| Crystal | Method | Shortest distance across [Å] | Interface dipole [eV] |
|---|---|---|---|
| Sn(101) (I4_1/amd)/YSF(0001) (P6_3/mmc) interface | r2SCAN+rVV10 | 2.62 | -0.296 |